Simulation summary

reaction Al(N(CH3)2)I* → Al(N(CH3)2)* + I* on Al/Cu-terminated θ-CuAl2(101) by r2SCAN+rVV10//rev-vdW-DF2 (remark: the same calculation in rev-vdW-DF2 missed its lab check; the surface itself rearranges) → activation energy from the adsorbed reactant 0.41 eV
MoO2(acac)2* to MoO(acac)2* + O* conversion on the (110) surface of molybdenum precovered with 11.4 silicon atoms per nm², 1.75 nm² cell, acac: acetylacetonate by optB88-vdW//rev-vdW-DF2 (remark: the same calculation in rev-vdW-DF2 missed its lab check on clean surfaces' barriers; the surface itself rearranges; only an estimate, as no saddle converged) → activation energy from the adsorbed reactant 1.28 eV, apparent activation energy relative to the gas-phase reactant -2.06 eV
the reaction Si3H8* → SiH3SiH2SiH2* + H* on Ru/Si-terminated CsCl-type RuSi(110) precovered with 7.2 Cl per nm², 0.97 nm² cell by optB88-vdW//rev-vdW-DF2 (remark: the same calculation in rev-vdW-DF2 missed its lab check on clean surfaces' barriers; the surface itself rearranges; the layer rearranges into a higher form than its reference, and a lower one may exist; it may split as it lands; the barrier may be too high, as the path starts above the reactants' lowest state; the saddle has no imaginary mode on a rigid slab; the saddle is mainly another motion than the bond's breaking) → activation energy from the adsorbed reactant 1.11 eV
reaction Ru(Me-amd)2(CO)2* → Ru(CH3NC(CH3)NCH2)(Me-amd)(CO)2* + H* on Ru(0001) precovered with 13.2 Al per nm², 1.59 nm² cell, Me-amd: N,N'-dimethylacetamidinate by rev-vdW-DF2 (remark: this method missed its lab check on clean surfaces' barriers; the barrier may be too high, as the path starts above the reactants' lowest state; the surface itself rearranges; the layer rearranges into a higher form than its reference, and a lower one may exist; the search may have missed a lower arrangement of the layer) → activation energy from the adsorbed reactant 2.08 eV, apparent activation energy relative to the gas-phase reactant 0.25 eV
Rh(CH3)(CO)2* dissociation into Rh(CO)2* and CH3* on Rh(100) by r2SCAN+rVV10//rev-vdW-DF2 (remark: the same calculation in rev-vdW-DF2 missed its lab check) → activation energy from the adsorbed reactant 0.04 eV
reaction Me-amd* → CH3NC(CH3)NCH2* + H* on the Co/Si-terminated CoSi2(110) surface, Me-amd: N,N'-dimethylacetamidinate by rev-vdW-DF2 (remark: this method missed its lab check) → activation energy from the adsorbed reactant 0.96 eV
reaction Al(C2H5)(hfac)* → Al(hfac)* + C2H5* on Al/Cu-terminated η2-CuAl(001) (axes b < c < a), hfac: hexafluoroacetylacetonate by RPBE//rev-vdW-DF2 → activation energy from the adsorbed reactant 1.72 eV
CCHCHCCHC(ads) → CHCCHCHC(ads) + C(ads) on tetragonal MoSi2(110) with mixed Mo–Si termination by rev-vdW-DF2 (remark: this method missed its lab check) → activation energy from the adsorbed reactant 1.75 eV
Ir–CH2CHCHCH2 bond cleavage in adsorbed Ir(CH2CHCHCH2), giving Ir* + CH2CHCHCH2*, on Ir(100) by r2SCAN+rVV10//rev-vdW-DF2 (remark: the same calculation in rev-vdW-DF2 missed its lab check) → activation energy from the adsorbed reactant 1.03 eV
CH2C(O)CHCHCHC* dissociation to CH2C(O)CCHCHC* + H* at the (111) surface of platinum by r2SCAN+rVV10//rev-vdW-DF2 (remark: the same calculation in rev-vdW-DF2 missed its lab check) → activation energy from the adsorbed reactant 1.04 eV
Al(C2H5)F(ads) → AlF(ads) + C2H5(ads) on NiAl(100) with Al termination by optB88-vdW//rev-vdW-DF2 (remark: the same calculation in rev-vdW-DF2 missed its lab check) → activation energy from the adsorbed reactant 0.47 eV
the reaction Ni(CH2CHCH2)(Cp)* → Ni(cyclo[CCHCHCHCH])(CH2CHCH2)* + H* on Ni-terminated δ-Ni2Si(100) (axes b < a < c) precovered with 22.9 Ni per nm², 1.05 nm² cell by optB88-vdW//rev-vdW-DF2 (remark: the same calculation in rev-vdW-DF2 missed its lab check on clean surfaces' barriers; an adsorbate's ring lies on the surface, and has nearly left its metal; an adsorbed state may be short-lived; the program warned about an electronic state) → activation energy from the adsorbed reactant 0.77 eV